Computed values

NiCu<sub>3</sub> (space group Pmmn), (001) surface, film 4.3 angstroms in thickness by DFT-r2SCAN => specific surface energy 1.73 J/m²